{"formula": "AsBGa3N3", "sg": "P3m1", "xc": "hybrid DFT (HSE06)", "transverse speed of sound in a polycrystal [km/s]": 4.481, "elastic Debye temperature [K]": 645.1}